DFT results

* Au2Ag3Zn6, (001) film, about 10 Å thick (on the ordered crystal's own axes), with Hg for the outermost Au: PBEsol (remark: doubtful) density of states within about 0.2 eV of the Fermi energy 0.351 states/eV per atom
* monoclinic TaPdNiTe3 (space group P21/m, no. 11), atomically thin sheet, layer number N = 1: r2SCAN+D3(BJ) density of states within about 0.2 eV of the Fermi energy 0.309 states/eV per atom
* trigonal ordered Ga0.5Al0.5As (space group P-3m1, no. 164), (11-20) slab, slab thickness = 7.5 Å: SCAN+rVV10 density of states within about 0.2 eV of the Fermi energy 0.321 states/eV per atom
* LaY4Al2, film with its surfaces parallel to the (11-20) planes, film thickness ~8 Å, plane indexed on the ordered lattice, In replacing the outermost Al atoms: PBEsol density of states within about 0.2 eV of the Fermi energy 1.255 states/eV per atom
* monoclinic Y5TeSe5 (space group C2/m, no. 12), (1 0 0) slab, slab thickness = 12.2 Å: r2SCAN density of states within about 0.2 eV of the Fermi energy 0.398 states/eV per atom
* monoclinic ordered In0.75Ga0.25As0.5Sb0.5 (space group C2/m, no. 12): r2SCAN-L density of states within about 0.2 eV of the Fermi energy 0.459 states/eV per atom
* BaAg2BSe4 (space group I-42m), (100) surface, 13.6 Å film: r2SCAN density of states within about 0.2 eV of the Fermi energy 0.386 states/eV per atom
* rhombohedral CaPd3Au2 (space group R-3m, no. 166), (0001) slab, slab thickness = 21.0 Å: SCAN+rVV10 density of states within about 0.2 eV of the Fermi energy 0.493 states/eV per atom
* orthorhombic CaPd2Sn (space group Pna21, no. 33), (1 0 0) slab, slab thickness = 7.5 Å: r2SCAN density of states within about 0.2 eV of the Fermi energy 0.527 states/eV per atom
* TiSTe (space group R-3m): HSE06+D3(BJ) density of states within about 0.2 eV of the Fermi energy 0.230 states/eV per atom
* orthorhombic palladium(IV) fluoride (space group Cmce, no. 64), atomically thin sheet, 3-layer stack: rVV10 density of states within about 0.2 eV of the Fermi energy 0.724 states/eV per atom
* EuTl3 (space group Pm-3m): r2SCAN density of states within about 0.2 eV of the Fermi energy 0.714 states/eV per atom, mean Fermi speed 6.527 10⁵ m/s, spin polarization near the Fermi level 23.45 %, largest local magnetic moment (spin contribution) 6.532 Bohr magnetons